Simulation summary

Within PET-OMat-S (machine-learned potential), InGaNSb [P3m1] is found to have a wavenumber of the lowest-lying optical phonon at the Brillouin zone centre (negative if imaginary) of 51.34 cm⁻¹. Within GFN1-xTB (tight binding), Nb3ReS8 [R3m] is found to have a wavenumber of the lowest-lying optical phonon at the Brillouin zone centre (negative if imaginary) of 97.42 cm⁻¹. TiIrO4 [Cmmm] was studied in MACE-MPA-0 (machine-learned potential), where its wavenumber of the lowest-lying optical phonon at the Brillouin zone centre (negative if imaginary) equals -174.2 cm⁻¹. Within EAM (force field), W3Ni2 [I4/mmm] (remark: doubtful: it relaxed to a cell whose proportions differ from the given one's by over 8%) is found to have a wavenumber of the lowest-lying optical phonon at the Brillouin zone centre (negative if imaginary) of 108.5 cm⁻¹. Within LDA, BaBiO2Cl [Cmcm] (on the lattice of PbBiO2Cl) is found to have a wavenumber of the lowest-lying optical phonon at the Brillouin zone centre (negative if imaginary) of 76.84 cm⁻¹. WMoSe4 [P-6m2] was studied in PBE+D3(BJ), where its wavenumber of the lowest-lying optical phonon at the Brillouin zone centre (negative if imaginary) equals 28.51 cm⁻¹, its direction-averaged optical dielectric constant equals 13.73 and its long-wavelength index of refraction (isotropic average) equals 3.706. Ta2MoOs [Fm-3m] (-1.5% (001) biaxial strain) was studied in GGA-PBE, where its wavenumber of the lowest-lying optical phonon at the Brillouin zone centre (negative if imaginary) equals 157.5 cm⁻¹. CuPt-ordered GaAlAs2 (at 1.5 GPa) was studied in LDA, where its wavenumber of the lowest-lying optical phonon at the Brillouin zone centre (negative if imaginary) equals 63.09 cm⁻¹.